Simulation summary

According to rSCAN, HfFeSe (space group F-43m, cubic) ([111] axis strained uniaxially by -1.2%) has a DOS at E<sub>F</sub> of 0.022 states/eV per atom.
At the r²SCAN level, NiNbMo2 (space group Fm-3m) shows a DOS at E<sub>F</sub> of 1.594 states/eV per atom, a G<sub>Hill</sub> of 46.14 GPa, a Hill Young's modulus E<sub>H</sub> of 129.4 GPa, an elastic constant C<sub>11</sub> of 246.0 GPa, an elastic constant C<sub>12</sub> of 208.2 GPa and an elastic constant C<sub>44</sub> of 82.55 GPa.
According to GGA-PBEsol, hexagonal PtSn (+2% axial strain along [11-20] at fixed cross-section) has a DOS at E<sub>F</sub> of 0.376 states/eV per atom, an avg. Fermi velocity v<sub>F</sub> of 9.631 10⁵ m/s, a strain energy of 4.603 meV atom⁻¹ and a σ (uniaxial, tension positive) of 3.451 GPa.
At the GGA-PBE level, Ni<sub>4</sub>SiGe<sub>3</sub> (space group R3, rhombohedral) shows a DOS at E<sub>F</sub> of 0.323 states/eV per atom.
At the r²SCAN level, 1T-WTe<sub>2</sub> shows a DOS at E<sub>F</sub> of 0.305 states/eV per atom and an avg. Fermi velocity v<sub>F</sub> of 3.674 10⁵ m/s.
At the GFN1-xTB (tight binding) level, Si<sub>7</sub>C (space group P3m1, trigonal) ([11-20] axis strained uniaxially by -0.8%) (remark: doubtful: this method may have relaxed the cell to another structure than the given one) shows a DOS at E<sub>F</sub> of 0.033 states/eV per atom, a strain energy of -0.293 meV atom⁻¹ and a σ (uniaxial, tension positive) of 0.177 GPa.
At the r²SCAN level, SnGe (space group P6<sub>3</sub>mc, hexagonal) shows a DOS at E<sub>F</sub> of 0.008 states/eV per atom.
According to r²SCAN, rocksalt VN (same cell size and shape as VC) has a DOS at E<sub>F</sub> of 0.912 states/eV per atom and an avg. Fermi velocity v<sub>F</sub> of 4.265 10⁵ m/s.
According to GGA-PBE, Mg6LaAg (space group Amm2) (at 1.5 GPa) (remark: doubtful) has a DOS at E<sub>F</sub> of 0.390 states/eV per atom.
According to TPSS, NbWS<sub>3</sub>Se (space group P3m1, trigonal) has a DOS at E<sub>F</sub> of 0.441 states/eV per atom.
At the r2SCAN+rVV10 level, Li2PdAl (space group F-43m) shows a DOS at E<sub>F</sub> of 0.351 states/eV per atom and an avg. Fermi velocity v<sub>F</sub> of 8.935 10⁵ m/s.
According to r²SCAN, La2TiFeO6 (space group P4/mmm) (at 5 GPa) has a DOS at E<sub>F</sub> of 0.314 states/eV per atom and a spin polarisation of the electronic states near the Fermi level of -43.22 %.